{"formula": "non-crystalline Ta₃N₅", "case": "one He atom", "xc": "PBE0-D3(BJ) on r2SCAN+rVV10 geometries", "remark": "not checked against measurements; a learned potential made the glass; in some cells counted from a lower form of the glass", "barrier to diffusion (highest point of the easiest path through the glass, relative to the lowest site, median over 5 cells) [eV]": 1.52}
{"formula": "hydroxylated α-Al₂O₃(0001) with a bridging OH density of 15.3 nm⁻²", "case": "band of the symmetric Ru-C stretch of CH bonded to two C and Ru (one mode per cell) at the reacting site after the step O-H* + RuCp2 → O-Ru(C5H5)* + CpH, lateral cell size 1.4 nm²", "xc": "DFT (PBEsol)", "remark": "not checked against measurements; the product may have lower forms; less sure, as it couples to atoms that were held", "infrared intensity (per cell, field normal to the surface) [km/mol]": 3.8}
{"formula": "W", "sg": "Im-3m", "case": "randomly placed Rh atoms on W sites, 12.0 per 100 lattice sites, atoms at rest, averaged over directions", "xc": "r2SCAN + Kubo-Greenwood on PBEsol geometries", "residual resistivity [μΩ cm]": 56.2, "residual resistivity per defect concentration [μΩ cm per % of sites]": 4.7}
{"formula": "a-InGaZnO (In:Ga:Zn = 3:1:1)", "case": "O atom (bonded to 2 In and 2 Zn; 2.33 Å from the defect) at an O vacancy (charge +2; the missing O was bonded to 2 In and 2 Zn; nearest metals In at 2.0 Å, In at 2.2 Å, Zn at 2.6 Å, Zn at 2.9 Å and Zn at 3.1 Å)", "xc": "LAK on r2SCAN geometries", "remark": "such values missed their lab check; a learned potential made the glass; includes a lasting rearrangement of the glass", "quadrupole coupling C_Q of ¹⁷O [MHz]": -2.87}
{"formula": "product complex of the gas-phase silylation Ni(Me-amd)2 + SiH4 → Ni(Me-amd)(SiH3) + HMe-amd", "case": "singlet; HMe-amd: N,N'-dimethylacetamidine, Me-amd: N,N'-dimethylacetamidinate", "xc": "ωB97X-D3(BJ)", "entropy at 298 K and 1 bar relative to the separated reactants [J/(mol K)]": -139.0, "total Hirshfeld charge on the first reactant's atoms [e]": 0.10}
{"formula": "bixbyite In₂O₃", "sg": "No. 206", "case": "Al incorporated on the In sublattice complexed with Mo incorporated on the In sublattice (Al_In–Mo_In), energetically preferred configuration in each charge state", "xc": "r2SCAN meta-GGA", "remark": "not checked against measurements", "lowest principal value of the elastic dipole (positive if it expands the crystal) (charge +3, Fermi level at the valence band top) [eV]": -12.7, "middle principal value of the elastic dipole (positive if it expands the crystal) (charge +3, Fermi level at the valence band top) [eV]": -9.5, "highest principal value of the elastic dipole (positive if it expands the crystal) (charge +3, Fermi level at the valence band top) [eV]": -8.0}
{"formula": "rhombohedral perovskite LaAlO₃", "case": "Mg incorporated on the Al sublattice complexed with interstitial H (Mg_Al–Hᵢ), charge 0, C1 symmetry, local vibrational mode: the highest of 4, mainly a stretch of O-H", "xc": "r2SCAN meta-GGA", "remark": "may depend on the cell's size and k-points; rough, as the stretch pulls hard on its neighbours", "harmonic wavenumber [cm-1]": 3150, "harmonic wavenumber (D in place of the defect's H) [cm-1]": 2302, "harmonic wavenumber (¹⁸O in place of ¹⁶O at an O 0.99 Å from the defect's H) [cm-1]": 3139}
{"formula": "Ti on a Ni site at the Σ7 (321)[-111] symmetric tilt grain boundary of CsCl-structured NiAl", "case": "Ni substitutional site, 0.6 Å off the boundary plane, 1 solute/0.92 nm²", "xc": "r2SCAN meta-GGA", "remark": "not checked against measurements", "segregation energy from a substitutional site in bulk NiAl (negative if bound) [eV]": -0.22}
{"formula": "hydroxylated monoclinic HfO₂(-111) with 2.3 singly coordinated and 2.3 bridging OH per nm², after OH-for-Cl exchange at 3.1 per nm²", "case": "one impact of a neutral 25 eV Ar atom, incidence ⊥ surface, Hf 0.33 Å off the incident axis at depth 1.4 Å, O 1.66 Å off it at depth 0.9 Å, slab T = 0 K, depth from the top host atom (+ below, − above)", "xc": "r2SCAN molecular dynamics", "remark": "one trajectory, not a mean", "depth of the projectile (at 1.2 fs) [Å]": -3.02, "depth of the projectile (at 7.1 fs) [Å]": -2.37, "depth of the projectile (at 13 fs) [Å]": -1.72, "depth of the projectile (at 18.9 fs) [Å]": -1.07, "depth of the projectile (at 24.9 fs) [Å]": -0.46, "depth of the projectile (at 30.1 fs) [Å]": -0.12}
{"formula": "V_O near the a-HfO₂/a-Al₂O₃ interface", "case": "within a-Al₂O₃, 4.1 Å beyond interface 1, first shell of 3 Al", "xc": "TASK", "remark": "one site in one model; a nearby site is lower; a lower state of another sort isn't counted; not converged with the cell's size; a lower structure may be missing; the same calculation in HSE06 missed its lab check", "effective correlation energy U (charge +1) [eV]": -0.07}
{"formula": "one additional O atom incorporated in an amorphous Ru₅₀Zr₅₀ matrix", "case": "in one simulation cell, at the energetically most favorable site, 2.09, 2.14, 2.16 and 2.17 Å from neighboring Zr atoms", "xc": "r2SCAN meta-GGA", "remark": "a most stable site has a host atom moved to another place, and a lower one may have been missed; a learned potential made the glass", "Bader charge of O [e]": -1.43, "rough partial volume of O [Å³]": 4.4, "largest displacement of a host atom (one of Ru) [Å]": 3.55}
{"formula": "2H-MoSe2 (P63/mmc) with F on 6.25% of the Se sites (2.0×10²¹ cm⁻³)", "case": "bulk layered crystal, periodic array of neutral dopants, at the undoped r2SCAN+rVV10 lattice, site symmetry m, no spin-orbit coupling", "xc": "TASK on r2SCAN+rVV10 geometries", "remark": "not checked against measurements; another form is close in energy, and other methods may prefer it", "shift on doping of the fourth-lowest level into which the conduction band edge splits (majority spin) [eV]": 0.157, "spectral weight of the fourth-lowest level into which the conduction band edge splits (majority spin) [%]": 25}